Simulation summary

monoclinic Pt3PdGe4 (Pm) by DFT (PBEsol) => DOS within ~0.2 eV of E_F 0.257 states/eV per atom, Voigt–Reuss–Hill shear modulus 61.83 GPa, polycrystalline Young's modulus (Hill) 164.4 GPa, Poisson's ratio (Voigt–Reuss–Hill average) 0.330, polycrystalline longitudinal elastic wave velocity v_l 4.381 km s⁻¹, isotropic aggregate V_S 2.210 km s⁻¹
NbSn2Se6 (C2/m) by DFT (PBEsol) => DOS within ~0.2 eV of E_F 0.262 states/eV per atom
tetragonal UGeS (P4/nmm) by HSE06 hybrid DFT => DOS within ~0.2 eV of E_F 0.277 states/eV per atom, spin polarization around the Fermi energy 13.95 %, largest atomic spin magnetic moment 1.934 μB [measured: ordered moment = 1.3 μB (ZrSiS type, for U)]
Ti3HfC4 (Cmmm), -3% biaxial strain in the (001) plane by rSCAN => DOS within ~0.2 eV of E_F 0.130 states/eV per atom
orthorhombic IrCoRhAl4 (Amm2), -1% biaxial strain in the (001) plane by DFT-LDA => DOS within ~0.2 eV of E_F 0.409 states/eV per atom
orthorhombic Ag3Al5 (Pmmm), on the lattice of Ag3Sn5 by AM05 => DOS within ~0.2 eV of E_F 0.449 states/eV per atom
tetragonal ordered Cd0.5Zn0.5Te (P4/mmm) by r2SCAN meta-GGA => DOS within ~0.2 eV of E_F 0.448 states/eV per atom, mean Fermi velocity ⟨v_F⟩ 4.859 10⁵ m/s
FeNi5 (Pmmm), +1.12% shear strain between [001] and [010] by DFT (PBEsol) => DOS within ~0.2 eV of E_F 1.150 states/eV per atom, spin polarization around the Fermi energy -70.46 %, largest atomic spin magnetic moment 2.639 μB, elastic strain energy 0.619 meV per atom, shear stress 1.709 GPa
rhombohedral V3Sb2 (R-3m) by DFT (PBEsol) => DOS within ~0.2 eV of E_F 0.897 states/eV per atom
cubic Cu7Cd (Fm-3m), +1.5% uniaxial strain along [001], other dimensions held by MS-PBEl => DOS within ~0.2 eV of E_F 0.317 states/eV per atom
tetragonal Y2NiAl4Ge2 (I4/mmm), -3.6% biaxial strain in the (110) plane by WC => DOS within ~0.2 eV of E_F 0.349 states/eV per atom
Ir2Si (Fm-3m) by HSE06 hybrid DFT => DOS within ~0.2 eV of E_F 0.593 states/eV per atom, mean Fermi velocity ⟨v_F⟩ 8.384 10⁵ m/s
MgCo2Zn3Si2 (P3m1), on the lattice of MgRh2Zn3Si2 by DFT (PBEsol) => DOS within ~0.2 eV of E_F 0.363 states/eV per atom
tetragonal Lu5CSe4 (I4/m) by mBEEF => DOS within ~0.2 eV of E_F 0.406 states/eV per atom
Mo6SnPb (Pm-3), +1.5% biaxial strain in the (001) plane by DFT (PBEsol) => DOS within ~0.2 eV of E_F 0.600 states/eV per atom, elastic strain energy 9.706 meV per atom, average of the two in-plane principal stresses (tension taken as positive) 6.183 GPa
rhombohedral WAl5 (R32) by OFR2 => DOS within ~0.2 eV of E_F 0.261 states/eV per atom
tetragonal SrAgGe3 (I4mm) by BEEF-vdW => DOS within ~0.2 eV of E_F 0.321 states/eV per atom
tetragonal TiNbSn2As2 (P4mm) by AM05 => DOS within ~0.2 eV of E_F 0.333 states/eV per atom
tetragonal Mg3Lu4Ga (P4/mmm) by WC => DOS within ~0.2 eV of E_F 0.842 states/eV per atom
tetragonal ZrPtGe2 (P4/nmm), at 8 GPa by r2SCAN meta-GGA => DOS within ~0.2 eV of E_F 0.420 states/eV per atom
Hf7Si (I4/mmm) by DFT (PBEsol) => DOS within ~0.2 eV of E_F 1.155 states/eV per atom
tetragonal Y2CoNi4Si3 (P-4m2), +2% uniaxial strain along [100] by DFT-LDA => DOS within ~0.2 eV of E_F 0.862 states/eV per atom, spin polarization around the Fermi energy -20.66 %, largest atomic spin magnetic moment 1.370 μB
orthorhombic ordered NaSi0.75Ge0.25 (Pmm2) by DFT-LDA => DOS within ~0.2 eV of E_F 0.265 states/eV per atom
trigonal PdAs2O6 (palladium metaarsenate) (P-31m), -1% biaxial strain in the (10-10) plane by optB88-vdW => DOS within ~0.2 eV of E_F 0.437 states/eV per atom
trigonal ZrPt2SSe5 (P3m1) by rev-vdW-DF2+SOC => DOS within ~0.2 eV of E_F 0.162 states/eV per atom
hexagonal ordered Mn2Ga0.5Al0.5N (P-6m2), on the lattice of Ti4GaAlN2 by r2SCAN meta-GGA => DOS within ~0.2 eV of E_F 0.531 states/eV per atom, spin polarization around the Fermi energy 6.81 %, largest atomic spin magnetic moment 3.611 μB
monoclinic NbPt2S4Se2 (C2/m) by SCAN+rVV10 => DOS within ~0.2 eV of E_F 0.460 states/eV per atom
tetragonal Lu3Ru2Al (P4/mmm) by mBEEF => DOS within ~0.2 eV of E_F 0.527 states/eV per atom
rhombohedral ordered Ti0.5Hf0.5N (R-3m), at 6 GPa by LAK => DOS within ~0.2 eV of E_F 0.378 states/eV per atom, mean Fermi velocity ⟨v_F⟩ 6.637 10⁵ m/s
orthorhombic ScCu3O6 (Cmmm), -1.5% uniaxial strain along [010] by TPSS => DOS within ~0.2 eV of E_F 0.662 states/eV per atom
tetragonal Ba4Ga (I4/m) by DFT (PBEsol) => DOS within ~0.2 eV of E_F 0.908 states/eV per atom, Voigt–Reuss–Hill shear modulus 8.12 GPa, polycrystalline Young's modulus (Hill) 20.02 GPa, C11 17.28 GPa, C12 9.60 GPa, C13 6.95 GPa
blue gold (AuIn2), +3% biaxial strain in the (110) plane, other dimensions held by DFT-LDA => DOS within ~0.2 eV of E_F 0.344 states/eV per atom, mean Fermi velocity ⟨v_F⟩ 11.58 10⁵ m/s, average of the two in-plane principal stresses (tension taken as positive) 4.393 GPa